{"compound": "Ca3Pt8Bi", "space_group": "R3m, no. 160", "method": "DFT-r2SCAN", "bare Drude plasma energy [eV]": 3.35, "lowest bare plasma energy over all polarisations [eV]": 2.88, "lowest bulk plasmon energy [eV]": 11.68, "plasmonic quality factor −ε_1/ε_2 at 633 nm": 0.02, "opaque-surface solar absorptance α_sol [%]": 40, "fraction of daylight transmitted by a 10-nm-thick film [%]": 22}
{"compound": "Sr2PtIn2", "space_group": "C2/m, no. 12", "method": "DFT-r2SCAN", "bare Drude plasma energy [eV]": 3.41, "lowest bare plasma energy over all polarisations [eV]": 1.97, "lowest bulk plasmon energy [eV]": 10.73, "plasmonic quality factor −ε_1/ε_2 at 633 nm": 0.18, "opaque-surface solar absorptance α_sol [%]": 42, "fraction of daylight transmitted by a 10-nm-thick film [%]": 35}
{"compound": "BaCaPtSi3", "space_group": "Fmmm", "method": "DFT-r2SCAN", "bare Drude plasma energy [eV]": 2.80, "lowest bare plasma energy over all polarisations [eV]": 1.56, "lowest bulk plasmon energy [eV]": 12.30, "opaque-surface solar absorptance α_sol [%]": 56, "fraction of daylight transmitted by a 10-nm-thick film [%]": 42, "width of the hyperbolic region [eV]": 0.00}
{"compound": "Ni2RhPtGe2", "space_group": "P4mm, no. 99", "method": "DFT-r2SCAN", "bare Drude plasma energy [eV]": 3.67, "lowest bare plasma energy over all polarisations [eV]": 3.55, "lowest bulk plasmon energy [eV]": 18.83, "opaque-surface solar absorptance α_sol [%]": 47, "fraction of daylight transmitted by a 10-nm-thick film [%]": 23, "width of the hyperbolic region [eV]": 0.00}
{"compound": "Hf5Ru6Al", "space_group": "Immm", "method": "DFT-r2SCAN", "bare Drude plasma energy [eV]": 3.83, "lowest bare plasma energy over all polarisations [eV]": 3.61, "lowest bulk plasmon energy [eV]": 15.56, "opaque-surface solar absorptance α_sol [%]": 50, "fraction of daylight transmitted by a 10-nm-thick film [%]": 22, "width of the hyperbolic region [eV]": 0.00}
{"compound": "Y3Zn4Ge4", "space_group": "Immm, no. 71", "method": "DFT-r2SCAN", "bare Drude plasma energy [eV]": 3.70, "lowest bare plasma energy over all polarisations [eV]": 3.36, "lowest bulk plasmon energy [eV]": 14.97, "opaque-surface solar absorptance α_sol [%]": 48, "fraction of daylight transmitted by a 10-nm-thick film [%]": 24, "width of the hyperbolic region [eV]": 0.00}
{"compound": "Ti4Ta2NbMo2", "space_group": "P-1, no. 2", "method": "DFT-r2SCAN", "bare Drude plasma energy [eV]": 3.98, "lowest bare plasma energy over all polarisations [eV]": 3.58, "lowest bulk plasmon energy [eV]": 10.07, "plasmonic quality factor −ε_1/ε_2 at 633 nm": 0.24, "opaque-surface solar absorptance α_sol [%]": 36, "fraction of daylight transmitted by a 10-nm-thick film [%]": 25}
{"compound": "Ir2ZrAl", "space_group": "I4/mmm, no. 139", "method": "DFT-r2SCAN", "bare Drude plasma energy [eV]": 5.16, "lowest bare plasma energy over all polarisations [eV]": 1.29, "lowest bulk plasmon energy [eV]": 19.42, "interband absorption edge [eV]": 1.13, "opaque-surface solar absorptance α_sol [%]": 43, "fraction of daylight transmitted by a 10-nm-thick film [%]": 20}
{"compound": "La2IrSi3", "space_group": "Fmmm", "method": "DFT-r2SCAN", "bare Drude plasma energy [eV]": 1.95, "lowest bare plasma energy over all polarisations [eV]": 1.75, "lowest bulk plasmon energy [eV]": 14.27, "opaque-surface solar absorptance α_sol [%]": 52, "fraction of daylight transmitted by a 10-nm-thick film [%]": 25, "width of the hyperbolic region [eV]": 0.00}
{"compound": "Heusler UNi2Sn", "method": "DFT-r2SCAN", "bare Drude plasma energy [eV]": 2.65, "lowest bulk plasmon energy [eV]": 15.10, "opaque-surface solar absorptance α_sol [%]": 45, "fraction of daylight transmitted by a 10-nm-thick film [%]": 26, "average imaginary part of the interband relative permittivity (800–2500 nm)": 44}
{"compound": "BaAg10In2", "space_group": "Fmmm, no. 69", "method": "DFT-r2SCAN", "bare Drude plasma energy [eV]": 4.77, "lowest bare plasma energy over all polarisations [eV]": 4.15, "plasmonic quality factor −ε_1/ε_2 at 633 nm": 1.7, "opaque-surface solar absorptance α_sol [%]": 22, "fraction of daylight transmitted by a 10-nm-thick film [%]": 35, "width of the hyperbolic region [eV]": 0.00}
{"compound": "Sc2PtAl3", "space_group": "R-3m, no. 166", "method": "DFT-r2SCAN", "bare Drude plasma energy [eV]": 4.36, "lowest bare plasma energy over all polarisations [eV]": 4.12, "lowest bulk plasmon energy [eV]": 16.35, "plasmonic quality factor −ε_1/ε_2 at 633 nm": 0.37, "opaque-surface solar absorptance α_sol [%]": 39, "fraction of daylight transmitted by a 10-nm-thick film [%]": 30}